We ran HISS on Pb3Ti8Ge in Imm2 and found that its D(E) averaged from about 0.4 eV below to about 0.4 eV above EF is 0.477 states/eV per atom. When ZrSe in P63/mmc is calculated with r2SCAN-L, the D(E) averaged from about 0.4 eV below to about 0.4 eV above EF is 0.413 states/eV per atom and the ΔE (vs. P-6m2 phase) is 95.70 meV/atom. When FeV2NbTi2 in C2/m is calculated with AM05, the D(E) averaged from about 0.4 eV below to about 0.4 eV above EF is 1.027 states/eV per atom. When PbGe13 in I-4m2 is calculated with HSE06, the D(E) averaged from about 0.4 eV below to about 0.4 eV above EF is 0.033 states/eV per atom. We ran LDA on AuAgYMg in I4/mmm and found that its D(E) averaged from about 0.4 eV below to about 0.4 eV above EF is 0.552 states/eV per atom, its polycrystalline shear modulus in the Voigt-Reuss-Hill approximation is 36.11 GPa, its Hill Young's modulus EH is 96.30 GPa, its highest zone-center phonon frequency of the computed cell is 247.7 cm-1, its Poisson's ratio (Voigt–Reuss–Hill average) is 0.334 and its polycrystalline P-wave velocity is 4.012 km s⁻¹. When Ti2VC2Si in P-6m2 is calculated with PBEsol, the D(E) averaged from about 0.4 eV below to about 0.4 eV above EF is 0.419 states/eV per atom, the polycrystalline shear modulus in the Voigt-Reuss-Hill approximation is 140.8 GPa, the Hill Young's modulus EH is 345.9 GPa, the c11 is 365.3 GPa, the c12 is 117.5 GPa and the c13 is 143.8 GPa. We ran r2SCAN on AuPtSr4 in P-1 and found that its D(E) averaged from about 0.4 eV below to about 0.4 eV above EF is 0.644 states/eV per atom and its highest zone-center phonon frequency of the computed cell is 124.2 cm-1. When L10 CoFe in P4/mmm is calculated with PBEsol, the D(E) averaged from about 0.4 eV below to about 0.4 eV above EF is 1.496 states/eV per atom, the highest zone-center phonon frequency of the computed cell is 265.2 cm-1 and the highest spin magnetic moment among all atomic sites is 2.026 μ_B. As measured, CoFe (Pm-3m) has an ordered moment of 2.9 μB (for Fe, ordered alloy, neutron diffraction and magnetometer).